Within HSE06, Na2CdCl2Br2 (space group I4/mmm) (remark: without LO-TO splitting) is found to have a maximum zone-center phonon frequency (no LO-TO splitting) of 251 cm-1.
Within r²SCAN, the Ta-Ti compound Ta₂Ti₅ (space group I4/mmm) is found to have a lowest ω_opt(Γ) (< 0 if imaginary) of 66.64 cm-1.
Within r²SCAN, Ti5Ir (space group Cmmm) is found to have a density of 7.379 g/cm³, an average nearest-neighbor distance ⟨dNN⟩ of 2.688 Å, an a of 4.497 Å, a lattice parameter b of 13.97 Å, a c lattice constant of 3.091 Å and a ⟨d⟩ from the Ir site to its 8 NNs of 2.681 Å.
wurtzite AlP (space group P63mc) (+2% biaxial strain in the (0001) plane) was studied in r²SCAN, where its energy difference ΔE with respect to the unstrained lattice equals 10.21 meV/atom and its avg. in-plane stress (+ = tension) equals 3.889 GPa.
Within HSE06, the yttrium indium sulfide YInS₂ (space group R3̄m) is found to have a cell volume per atom of 26 Å³/atom.
Within r²SCAN, ordered Ga₀.₅Al₂.₅N₂P (space group P3m1) is found to have a formation energy from the elements of -1.0 eV per atom.
Within rVV10, Bi2Sb2S3Te3 (space group R-3m) is found to have a formation energy from the elements of -0.3 eV per atom.
Ca3LaAl8 (space group P3m1) was studied in r²SCAN, where its phonon-limited in-plane resistivity ρab at room temperature equals 30.55 uOhm cm, its phonon contribution to the c-axis resistivity at room temperature equals 31.17 uOhm cm, its electron-phonon mass enhancement parameter λ equals 0.394 and its mean free path le of conduction electrons at room temperature equals 6.786 nm.
Within optB88-vdW, Rb2K2Sr3CaP4 (space group Fmm2) is found to have an electron effective mass m* of 0.26 m₀.
In₃NPSb (space group Cm) was studied in PET-OMAD-S (machine-learned potential), where its cell volume per atom equals 24 Å³/atom.
Within LDA, GeSi₆C (space group P3m1) is found to have a cell volume per atom of 18 Å³/atom.
Cd3ZnSe3Te (space group Cm) was studied in Stillinger-Weber (force field), where its lowest ω_opt(Γ) (< 0 if imaginary) equals 65.53 cm-1.
Within r²SCAN+D3(BJ), Al₃NP₂ (space group Imm2) (remark: doubtful: it includes the strain energy of another functional's geometry) is found to have a formation energy from the elements of -0.9 eV per atom.
Within r²SCAN, ordered Cd₀.₅Hg₀.₂₅Zn₀.₂₅Te (space group Pm) is found to have a density of 6.193 g/cm³, an average nearest-neighbor distance ⟨dNN⟩ of 2.749 Å, an a of 7.482 Å, a lattice parameter b of 4.545 Å, a c lattice constant of 7.893 Å and an interaxial angle β in the conventional cell of 90.03 deg.
Within r²SCAN, tin niobate (space group C2/c) (remark: without LO-TO splitting) is found to have a maximum zone-center phonon frequency (no LO-TO splitting) of 894 cm-1.
Al5BN6 (space group P31m) (+1% uniaxial strain along [0001]) was studied in r²SCAN, where its average lateral strain equals -0.189 %.
the hafnium niobium tungsten phosphide HfNb₂WP₄ (space group Pmm2) was studied in OFR2, where its density of states within about 0.2 eV of the Fermi energy equals 0.341 states/eV per atom.
the hafnium zirconium tin sulfide HfZrSnS₆ (space group Cm) (biaxial ε∥ = +2%, (001) plane) was studied in CAM-B3LYP, where its computed band-gap energy equals 4.3 eV.
In₄NAs₂P (space group P3m1) was studied in GGA-PBEsol (remark: without LO-TO splitting), where its maximum zone-center phonon frequency (no LO-TO splitting) equals 496 cm-1.
Na₃WO₃F₃ (space group R3) (uniaxial strain ε = +1.2% along [0001]) was studied in AM05, where its energy difference ΔE with respect to the unstrained lattice equals 0.297 meV/atom and its axial stress under uniaxial loading (tensile positive) equals 0.581 GPa.
Within GW (G0W0@HSE06), ordered Sn₀.₅Ge₀.₅S₀.₅Te₀.₅ (space group R3m) (remark: doubtful: the gap is so narrow that the bands may be crossed or inverted) is found to have a computed lowest direct band-gap energy E_dir of 0.153 eV.
the Ba-Ca-Y compound BaCa₂Y (space group P4/mmm) was studied in MACE-MPA-0 (machine-learned potential) (remark: doubtful: it relaxed to a cell whose proportions differ from the given one's by over 8%), where its bulk modulus B0 equals 18 GPa.
cinnabar-type mercury selenide ((112̄0) in-plane biaxial strain of +3%, no out-of-plane cell relaxation) was studied in LDA, where its computed lowest direct band-gap energy E_dir equals 0.514 eV. In the lab, unstrained HgSe (F-43m) shows a band gap of 0.0 eV (zero-gap material).
Within RPA@r²SCAN, the Ti-Mo-W-Al compound TiMoWAl (space group P4mm) is found to have a formation energy from the elements of -0.2 eV per atom.
Within HISS, the cesium nickel fluoride Cs₂NiF₅ (space group P4/mmm) is found to have a total magnetic moment per atom of 0.0 Bohr magnetons per atom.
Cd₂BiSbO₆ (space group R3̄) was studied in HSE06, where its formation energy from the elements equals -1.2 eV per atom.
Within HSE06, the magnesium zinc indium oxide MgZn₂In₂O₆ (space group R3m) (biaxial ε∥ = -1%, (112̄0) plane) is found to have a computed lowest direct band-gap energy E_dir of 2.728 eV.
the rubidium yttrium indium fluoride RbYIn₂F₆ (space group R3) (at p = 3 GPa) was studied in GGA-PBEsol, where its lowest ω_opt(Γ) (< 0 if imaginary) equals 46.63 cm-1.
Within SevenNet-l3i5+D3(BJ) (machine-learned potential), ordered Cs₁.₅K₀.₅S (space group P4̄m2) is found to have a c44 of 2.68 GPa, a largest normal-mode wavenumber at the simulation cell's Brillouin-zone center of 166.5 cm-1, a Poisson's ratio (Voigt–Reuss–Hill average) of 0.365, a longitudinal wave speed cL in a polycrystal of 2.604 km s⁻¹, a transverse sound velocity vt of the polycrystalline aggregate of 1.200 km s⁻¹ and an elastic-constant Debye temperature TD of 115.7 K.
the cesium thallium chloride Cs₄TlCl₅ (space group I4) (uniaxial strain ε = -2.4% along [100]) was studied in r²SCAN+SOC, where its energy difference ΔE with respect to the unstrained lattice equals 1.418 meV/atom and its axial stress under uniaxial loading (tensile positive) equals -0.453 GPa.
the Zr-Ta-Pt compound ZrTa₅Pt₂ (space group P4̄m2) (at the lattice parameters of TiTa₅Pt₂) was studied in WC, where its density of states within about 0.2 eV of the Fermi energy equals 0.710 states/eV per atom.
Within LDA (VWN), the Mo-Pt-Rh compound Mo₂PtRh (space group I4/mmm) is found to have a computed band-gap energy of 0.0 eV.